| formula | case | method | remark | segregation energy relative to a substitutional site in bulk RuAl (negative = favorable segregation) [eV] |
|---|---|---|---|---|
| substitutional S at the Al site of the Σ5 (210)[001] symmetric tilt grain boundary in CsCl-type RuAl | substitutional at the most open Al site, one solute per 1.19 nm² | DFT-r2SCAN | not checked against measurements | 0.56 |